DFT results

Formula & Space group & Functional & Result \\
\hline
CuNaCsS$_3$ & #12 & r2SCAN & mass per unit volume 3.82 g/cm3; energy above the convex hull of competing phases 84 meV/atom; atomisation energy per atom 3.18 eV atom⁻¹ \\
Ca3Er4Rh2Po2 & Imm2 & r2SCAN & V/N 28.3 Å³/atom \\